* ScTiSnN (space group P-3m1): HSE06 V/N 15 Å^3/atom
* CaLuSi$_2$ (space group Amm2, no. 38): PET-OMat-S (machine-learned potential) V/N 22 Å^3/atom
* Ru$_5$Co$_7$ (space group P3m1, no. 156): r2SCAN V/N 12 Å^3/atom
* Sn2C9Si5 (space group R3m): r2SCAN V/N 11 Å^3/atom